[r²SCAN] Sr2InSbO6 (P21/c), neutral In vacancy, 40-atom cell, from the pure elements: defect formation energy = 9.26 eV
[GGA-PBEsol] tetragonal Ca2Ni3AlSi4 (P-4m2), point defect V_{Si}^0 (site 3 of 3), 30 atoms per supercell, pure elements as reference: defect formation energy = 2.00 eV
[MS2] tetragonal Ca2Ga2Al5 (P4/mmm), point defect Ga_{Al}^0 (10-fold site), 36 atoms per supercell, pure elements as reference (remark: doubtful: it includes the strain energy of another functional's geometry): defect formation energy = -0.16 eV
[GGA-PBEsol] monoclinic Ta5TiC5Si (Cm), point defect H_{i}^0, 36 atoms per supercell, pure elements as reference: defect formation energy = 0.21 eV